crystal  case  theory  remark  valence-band maximum (VBM) at Γ vs. vacuum above the slab [eV]  layer 1 contribution to the VBM (layers counted from the bottom) [%]  layer 2 contribution to the VBM (layers counted from the bottom) [%]  conduction band minimum at M relative to the top vacuum level [eV]  CBM weight on layer 1 from the bottom [%]  CBM weight on layer 2 from the bottom [%]
parallel bilayer of CdI<sub>2</sub>-type ZnBr<sub>2</sub> on ZrSe<sub>2</sub> in AbC AbC stacking  stacking listed bottom to top, anions in uppercase, layers strained to a common in-plane lattice constant  r2SCAN+rVV10  not checked against measurements  -5.833  100  0.00  -5.092  99  1